{"compound": "ordered Sn0.75Ge0.25Se", "system": "ultrathin sheet", "method": "PBE+SOC", "remark": "doubtful", "ionization energy [eV]": 4.32}
{"compound": "As2Se3", "system": "ultrathin sheet, +2.4% in-plane uniaxial strain perpendicular to the shortest lattice vector", "method": "GGA-PBE", "ionization energy [eV]": 5.17}
{"compound": "Hf2SnS3Se3", "system": "sheet, +1.5% biaxial strain in its plane", "method": "GGA-PBEsol", "ionization energy [eV]": 6.33}
{"compound": "SnS2", "system": "sheet, -0.8% uniaxial strain along a shortest lattice vector", "method": "GGA-PBE", "ionization energy [eV]": 6.77}